Calculated properties

* Cs2CaSnO4 in P-1, P-1 order: HSE06 calculated VBM–CBM gap 3.9 eV
* rock-salt VN, under 16 GPa: r2SCAN calculated VBM–CBM gap 0.0 eV [experiment: VN (NaCl type, Fm-3m) at ambient pressure: band gap 0 eV (a metal, no gap)]
* PtAsS in P213, on the lattice of PtSbS: HSE06 calculated VBM–CBM gap 0.0 eV
* Sr2MnWO6 in P21/c, +0.8% biaxial strain in the (100) plane: PBEsol+DMFT (remark: not the ground state) calculated VBM–CBM gap 2.6 eV
* Ta6Ni7 in R-3m: r2SCAN calculated VBM–CBM gap 0.0 eV
* TiZnGa in P63/mmc, no. 194: HSE06 calculated VBM–CBM gap 0.0 eV
* BeFeSi in I4mm, no. 107: HSE06 calculated VBM–CBM gap 1.5 eV
* Na2LiSbS4 in C2, no. 5: GW (G0W0 from r2SCAN) (remark: doubtful: the cells may differ in a second way, such as a distortion that only some of them made, so their differences needn't come from the stated change) calculated VBM–CBM gap 2.9 eV
* Hf2VCr2N5 in R3m, no. 160: PBEsol (remark: doubtful) calculated VBM–CBM gap 0.0 eV
* Co3Ni4 in I4/mmm, no. 139, under 4 GPa: PBEsol+DMFT calculated VBM–CBM gap 0.0 eV
* CaSnSb2O8 in C2/m, on the lattice of SrSnSb2O8: B3PW91 calculated VBM–CBM gap 3.3 eV
* RuCoNi2Si8 in R-3m, no. 166, under 3 GPa: HSE06 calculated VBM–CBM gap 0.0 eV
* Ru5Pt4Mn in P4/mmm, no. 123: HSE06 (remark: not the ground state; doubtful) calculated VBM–CBM gap 0.0 eV
* Rb2FeF5 in P4/mmm, no. 123, uniaxial strain ε = +1.5% along [001]: PBEsol (remark: doubtful: two programs disagree under PBEsol) calculated VBM–CBM gap 1.2 eV
* V3W6Mo2 in C2/m, no. 12: HSEsol calculated VBM–CBM gap 0.0 eV
* PdPtSi2 in P4mm, no. 99, uniaxial strain ε = +1% along [100]: HSE03 calculated VBM–CBM gap 0.0 eV
* Mo4Mn5CrNi2 in C2/m, no. 12: SOGGA calculated VBM–CBM gap 0.0 eV
* Ti3S4Te2 in P-3m1, -2.25% biaxial strain in the (0001) plane: HSE06+D3(BJ) calculated VBM–CBM gap 0.0 eV
* Ti2Cu7 in Fmmm, no. 69: PBEsol calculated VBM–CBM gap 0.0 eV
* Al2BN2As in P3m1, on the lattice of Al2BN2P: HSE06 calculated VBM–CBM gap 0.0 eV
* Cd6S4SeTe in Cm, no. 8: r2SCAN calculated VBM–CBM gap 0.8 eV
* CO2 in P42/mnm, no. 136, under 2 GPa: r2SCAN0 calculated VBM–CBM gap 9.5 eV
* Pd2CuSn4 in R-3m, no. 166, (11-20)-plane biaxial strain: +1%: HSE06 calculated VBM–CBM gap 0.0 eV
* Ru2NiGeSi2 in P4/mmm, no. 123: optB86b-vdW calculated VBM–CBM gap 0.0 eV